First-principles data

| compound | symmetry | case | method | remark | result |
|---|---|---|---|---|---|
| MoAl2Cu3 | C2 | - | HISS | doubtful: the cell and its end members may not have kept one structure | energy of mixing from MoAl5 and MoCu5 in the R32 structure 11.24 meV/atom |
| Na3TeH | #194 | S substituting for Te (S_Te), 1/6 substitution | PBEsol | - | substitution energy 0.08 eV |
| Cu2InAlO4 | Pmma | - | DSH | - | calculated widest gap near the Fermi level 3.133 eV; calculated gap between filled and empty levels 3.133 eV |
| A15 IrCr3 | - | Ga substituting for Ir (Ga_Ir), 1/8 substitution | r2SCAN | - | substitution energy 0.03 eV |
| LiMoOsAl | F-43m | neutral Al-on-Li antisite, 32-atom cell | PBEsol | - | density of states within about 0.4 eV of the Fermi level 0.300 states/eV per atom |
| ZnCu2SiS3Te | #8 | - | LDA | - | calculated band gap 0.89 eV |
| ZnPtRhTi | #119 | (100)-oriented surface, 6.0 Å thick film | HISS | - | density of states within about 0.2 eV of the Fermi level 0.547 states/eV per atom |
| Co4VHf | #216 | neutral vacant vanadium site (Va_V), 24-atom supercell, elemental reference states | MS-PBEl | doubtful: it includes the strain energy of another functional's geometry | formation energy 2.47 eV |
| GeSi3 | #157 | - | HSE06 | - | calculated widest gap near the Fermi level 0.966 eV; calculated gap between filled and empty levels 0.966 eV |
| K3H2F | Immm | (100) surface, 3.9 Å film | SevenNet-l3i5 (machine-learned potential) | - | surface energy 0.27 J/m² |
| Pd2La2Mg3 | #12 | (100)-oriented surface, 14.4 Å thick film | rev-vdW-DF2 | doubtful: it includes the strain energy of another functional's geometry | surface energy 1.13 J/m² |
| Fe2BaH6 | - | thin (10-11)-oriented layer, roughly 9 angstroms thick, using the ordered phase's crystallographic axes, outermost hydrogen atoms replaced by chlorine | HSE06 | - | calculated band gap 0.00 eV |